We ran hybrid DFT (HSE06) on LiMgRhO4 (space group Imma) and found that its calculated electronic band gap is 1.9 eV.
We ran DFT (r2SCAN) on Rh₂YSi (space group Cmcm, #63) and found that its yttrium 4d density of states at the Fermi energy per eV per yttrium atom is 0.38, its rhodium 4d density of states at the Fermi energy per eV per rhodium atom is 0.33 and its silicon 3p density of states at the Fermi energy per eV per silicon atom is 0.26.